Calculated properties

Formula & Symmetry & System & Theory & Remark & Theoretical band-gap energy [eV] & measured \\
\hline
Pb$_3$Zn$_4$S$_5$Se$_2$ & R3m & - & WC & - & 0.15 & - \\
gamma-Mg$_2$GeO$_4$ & - & - & HSEsol & - & 5.35 & Mg2GeO4 (spinel, Fd-3m): optical gap = 5.1 eV (film, spectroscopic ellipsometry) \\
Zr$_5$Ta & P-62m & - & LDA (VWN) & - & 0.00 & - \\
Ge$_2$SeTe & - & atomically thin sheet, uniaxial strain of +1.5% parallel to the shortest primitive vector & HSE & - & 0.91 & - \\
Li$_8$SnGeO$_8$ & Amm2 & - & GW (G₀W₀@r2SCAN) & - & 5.99 & - \\
La$_2$Co$_2$Pb & R-3m & keeping the La$_2$Co$_2$Ge lattice & HSE & - & 0.00 & - \\
Ta5Al & Cmmm & - & GGA-PBEsol & - & 0.00 & - \\
Co2AgS4 & Fd-3m & at 2.5 GPa & vdW-DF-C09 & - & 0.00 & - \\
pyrochlore La$_2$Zr$_2$O$_7$ & - & (001) plane strained biaxially by +2% & HISS & - & 6.33 & - \\
LiCuAg$_3$Zn$_4$ & Imm2 & - & r²SCAN & - & 0.00 & - \\
Pb$_3$SSe$_2$ & C2/c & - & HSE & - & 0.84 & - \\
MgHg$_2$Zn$_2$Se$_5$ & I-4m2 & - & r²SCAN & - & 0.85 & - \\
InGa$_3$P$_4$ & P-4m2 & keeping the InAl$_3$P$_4$ lattice & HSE & - & 2.20 & - \\
Ag4SiCSe6 & Pm & - & SCAN & doubtful: the gap is so narrow that the bands may be crossed or inverted & 0.06 & - \\
GaAl$_5$As$_6$ & Pmm2 & (001) plane strained biaxially by +2.4% & GW (G₀W₀@PBE) & - & 1.61 & - \\
rock-salt SrO & Fm-3m & +3% biaxial strain parallel to (110), zero out-of-plane strain & TASK & - & 4.98 & unstrained SrO (Fm-3m): band gap = 5.77 eV \\
Pb2SnHf3O9 & Cmmm & - & HSE & - & 3.17 & - \\
AgFe$_2$SbTe$_4$ & I-42m & - & PBEsol+DMFT & not the ground state & 0.00 & - \\
Co$_3$Ni$_3$Cu & Cm & keeping the Co$_3$Pt$_3$Cu lattice & HSE & - & 0.00 & - \\
Zr$_2$Ta$_2$CN$_3$ & Imm2 & - & HSE & - & 0.00 & - \\
Ti$_5$WRe$_4$ & P4/mmm & at p = 4 GPa & HSE & - & 0.00 & - \\
Fe$_2$Sb$_3$ & R-3c & (0001) plane strained biaxially by +1.5% & HSE & - & 0.00 & - \\
CaBi$_2$ZrO$_6$ & R3 & at p = 8 GPa & TASK & - & 4.43 & - \\
Na2TlSbO4 & I-42m & - & PBEsol+D3(BJ) & - & 2.47 & - \\